First-principles data

Crystal; Space group; System; Functional; Magnetic moment [μ_B/atom]
NiCoHfSi2; I-4m2, no. 119; (110)-plane biaxial strain: +2.4%; RPBE; 0.13